DFT results

When an O atom (neighbours Ga at 1.85 Å (which has 4 O), Zn at 2.03 Å (4 O), Zn at 2.07 Å (4 O), Zn at 2.09 Å (4 O)) in non-crystalline InGaZnO4 formed by cooling at 3 kelvin per picosecond (defect-free, quenched sample 4, 1 eV broadening, energy scale calibrated to ZnO's measured peak) is calculated with LAK with a full core hole on r2SCAN geometries (remark: not checked against measurements; a learned potential made the glass), the height of the only peak in the O K-edge absorption cross-section is 1.24 Mb.